Within r2SCAN meta-GGA, Mn4CdLi2N4 (Pmm2) is found to have a ρ_calc of 4.83 g/cm^3, a decomposition energy (negative if stable) of 174 meV/atom, a cohesive energy of the solid of 3.68 eV/atom and a total density of states (TDOS) at E_F of 0.09 per eV per atom.
Within r2SCANh, TcTiSrBaO6 (F-43m) is found to have a J_s of 0.00 T.
CuAgRbCl3 (P2_1) was studied in HSE06 hybrid DFT, where its volume equals 29.0 Å³/atom.
AlSbTe (Ima2) was studied in r2SCANh, where its calculated lowest direct bandgap equals 2.17 eV, its ρ_calc equals 3.56 g/cm^3 and its decomposition energy (negative if stable) equals 16 meV/atom.
Within HSE06 hybrid DFT, Y2LuO4I (C2/m) is found to have a calculated lowest direct bandgap of 5.54 eV and a ρ_calc of 6.46 g/cm^3.
Mo3RaSb3 (P6_3/m) was studied in r2SCAN meta-GGA, where its E_form equals -0.33 eV/atom.
Within DFT (PBE), VTaO4 (Cmmm) is found to have a ρ_calc of 7.27 g/cm^3, a decomposition energy (negative if stable) of 44 meV/atom, a cohesive energy of the solid of 6.90 eV/atom and a total density of states (TDOS) at E_F of 0.46 per eV per atom.
AlInLi2S4 (Pc) was studied in HSE06 hybrid DFT, where its calculated lowest direct bandgap equals 4.06 eV.
ordered W0.75Mo0.25O2 (P1) was studied in r2SCAN meta-GGA, where its volume equals 11.1 Å³/atom.
MnBaAs2 (Amm2) was studied in r2SCAN meta-GGA, where its E_form equals -0.98 eV/atom.
Within HSE06 hybrid DFT, IrLaCsH5 (P4/nmm) is found to have a calculated bandgap energy of 0.62 eV.
SnPb2F6 (C2/c) was studied in r2SCAN meta-GGA, where its ρ_calc equals 6.56 g/cm^3 and its cohesive energy of the solid equals 4.01 eV/atom.